Pt2AuCu2Pd3 (space group C2/m, No. 12) was studied in DFT (r2SCAN), where its lattice constant a equals 7.752 Å, its lattice constant b equals 7.799 Å, its lattice constant c equals 5.442 Å, its density equals 14.65 g/cm³, its mean distance to the nearest neighbour equals 2.721 Å and its β of the conventional cell equals 134.6 °.
GaNbO4 (space group P2/c, No. 13) was studied in evGW@r2SCAN, where its calculated smallest direct gap equals 5.430 eV.